[LDA] Ni3Si (Fm-3m): D(E) averaged from about 0.2 eV below to about 0.2 eV above EF = 0.625 states/eV per atom, ⟨vF⟩ = 4.755 10⁵ m/s
[BEEF-vdW] Pt7Ti (I4/mmm, No. 139), biaxial ε∥ = -0.5%, (001) plane: D(E) averaged from about 0.2 eV below to about 0.2 eV above EF = 0.971 states/eV per atom, energy difference ΔE with respect to the unstrained lattice = 0.669 meV/atom, avg. in-plane stress (+ = tension) = -1.294 GPa